First-principles data

[r²SCAN] In9Ru2Ba (P6/mmm, hexagonal): N(EF) = 0.34 per eV per atom
[r²SCAN] Zn4TaTi5 (P4/mmm, tetragonal): N(EF) = 0.57 per eV per atom
[r²SCAN] BaIn2GaGe (Imm2): N(EF) = 0.22 per eV per atom
[r²SCAN] La8CoNi2Ir (P2/m): N(EF) = 0.72 per eV per atom
[r²SCAN] InZn5Pd6 (Cmmm, orthorhombic): N(EF) = 0.24 per eV per atom
[r²SCAN] Sc5GeSe5 (C2/m, monoclinic): N(EF) = 0.23 per eV per atom
[r²SCAN] Mg2Pd4Pt3 (C2/m): N(EF) = 0.82 per eV per atom
[r²SCAN] PrNi2B2C (I4/mmm): N(EF) = 0.35 per eV per atom
[r²SCAN] Pt9La2Sr (R-3m, rhombohedral): N(EF) = 0.69 per eV per atom
[r²SCAN] GaRuY3 (Fmmm, orthorhombic): N(EF) = 0.49 per eV per atom
[r²SCAN] Ga6Nd (P4/nbm, tetragonal): N(EF) = 0.12 per eV per atom
[r²SCAN] Sr4Au3Sn (Pmm2): N(EF) = 0.65 per eV per atom
[r²SCAN] Zn3AuMn (Cmcm, orthorhombic): N(EF) = 0.34 per eV per atom
[r²SCAN] ordered Hf2Sn0.5Si0.5C (P-6m2, hexagonal): N(EF) = 0.28 per eV per atom
[r²SCAN] Au6GaSi (P-1): N(EF) = 0.34 per eV per atom
[r²SCAN] B19 WIr (Pmma): N(EF) = 0.59 per eV per atom
[r²SCAN] AgGe2SiP4 (Fmm2, orthorhombic): N(EF) = 0.17 per eV per atom
[r²SCAN] LaPd2In5 (Immm): N(EF) = 0.36 per eV per atom
[r²SCAN] AlZn3Y2 (Imm2, orthorhombic): N(EF) = 0.71 per eV per atom
[r²SCAN] Zn12Pd5Ca2 (R-3m, rhombohedral): N(EF) = 0.37 per eV per atom
[r²SCAN] Co2TmB2C (I4/mmm, tetragonal): N(EF) = 0.44 per eV per atom
[r²SCAN] Ga2Sc (P6/mmm, hexagonal): N(EF) = 0.37 per eV per atom
[r²SCAN] Ag5F6 (C2/m): N(EF) = 0.31 per eV per atom
[r²SCAN] NiAu4Zn2 (I4/mmm): N(EF) = 0.22 per eV per atom